First-principles data

Within rev-vdW-DF2, an ordered monolayer of the thiol C6H5F9S (R-SH → RS* + ½ H2, R = 1H,1H,2H,2H-perfluorohexyl) on pristine Cu(111) (3.64 molecules per nm², 2 per cell) (remark: without the metal adatoms that real thiolates bind) is found to have a number of gauche bonds in the tails of 0 per cell, a mean number of bonds to the surface of 3 per molecule and a mean bond length from the molecule's S to the surface's Cu of 2.44 Å.
An ordered monolayer of the sulfonic acid C8H18O3S (R-SO3H → RSO3* + H*, R = octyl, H* on a surface anion) on clean (0001) facet of α-phase Al₂O₃ (5.11 molecules per nm², 1 per cell) was studied in rev-vdW-DF2, where its number of gauche bonds in the tails equals 0 per cell, its mean number of bonds to the surface equals 2 per molecule and its mean bond length from the molecule's O to the surface's Al equals 1.99 Å.
An ordered monolayer of the phosphonic acid C12H27O3P (R-PO(OH)2 → RPO3* + H2, R = dodecyl) on bare W(110) (4.04 molecules per nm², 2 per cell) was studied in rev-vdW-DF2, where its number of gauche bonds in the tails equals 0 per cell, its mean number of bonds to the surface equals 3 per molecule and its mean bond length from the molecule's O to the surface's W equals 2.06 Å.